Computed values

formula	case	theory	remark	result
the gas-phase ligand exchange SiCl(CH3)3 + SiH3N(CH3)2 → SiCl(CH3)2(N(CH3)2) + SiH3CH3	-	ωB97M-V//ωB97X-D3(BJ)	not checked against measurements	singlet TS enthalpy relative to isolated reactants (T = 298 K) 167.6 kJ/mol
gas-phase reaction SiH3(NEt2) + HF → SiH2F(NEt2) + H2	-	ωB97M(2)//PBE0-D3(BJ)	not checked against measurements; the barrier from the reactants' complex may be much higher	Δ‡H (one step, 298 K, from separated reactants) 99.6 kJ/mol
gas-phase reaction Cu(OiPr) → Cu(OH) + propene	-	ωB97M(2)//ωB97M-V	not checked against measurements	enthalpy of activation, ΔH‡, at T = 298 K for one step 234.7 kJ/mol
the gas-phase oxidative addition Ir(acac)(cod) + Si2H6 → Ir(SiH3)2(acac)(cod)	acac: acetylacetonate, cod: 1,5-cyclooctadiene	PW6B95-D3(BJ)//ωB97X-D3(BJ)	the same calculation in ωB97M-V missed its lab check on activation energies	singlet TS enthalpy relative to isolated reactants (T = 298 K) 30.3 kJ/mol
the gas-phase reaction GaH3 + HF → GaH2F + H2	-	ωB97M(2)//PBE0-D3(BJ)	not checked against measurements; the barrier from the reactants' complex may be much higher	Δ‡H (one step, 298 K, from separated reactants) 18.7 kJ/mol
gas-phase reaction SiH2Me2 → SiMe2 + H2	-	CCSD(T)//PBE0-D3(BJ)	the same calculation in ωB97M-V missed its lab check	enthalpy of activation, ΔH‡, at T = 298 K for one step 276.2 kJ/mol
protolytic elimination of C2H6 from Ga(C2H5)3 + HCOOH to form Ga(C2H5)2(HCOO) in the gas phase	-	PBE0-D3(BJ)//ωB97X-D3(BJ)	the same calculation in ωB97M-V missed its lab check on activation energies	singlet TS enthalpy relative to isolated reactants (T = 298 K) -41.6 kJ/mol
gas-phase reaction Mo(NMe2)4 + NH3 → Mo(NH2)(NMe2)3 + HNMe2	-	CCSD(T)//PBE0-D3(BJ)	not checked against measurements; the barrier from the reactants' complex may be much higher	Δ‡H (one step, 298 K, from separated reactants) 44.8 kJ/mol